Calculated properties

SnS-type PbSnSeTe monolayer in which Sn and Se sit on the upper side and Pb and Te on the lower side, polarization flipped uniformly across the cell, lattice held fixed, s = path length covering all atoms by r2SCAN+rVV10 (remark: not checked against measurements) → metal-atom polar displacement along the armchair axis (s = 0.11 Å) 0.29 Å, metal-atom polar displacement along the armchair axis (s = 0.29 Å) 0.19 Å, metal-atom polar displacement along the armchair axis (s = 0.42 Å) 0.10 Å, metal-atom polar displacement along the armchair axis (s = 0.56 Å) -0.01 Å, metal-atom polar displacement along the armchair axis (s = 0.68 Å) -0.11 Å, metal-atom polar displacement along the armchair axis (s = 0.8 Å) -0.18 Å